DFT results

GeHfO3 [R3m] / r2SCAN-L / conduction-band effective mass: 0.65 m_0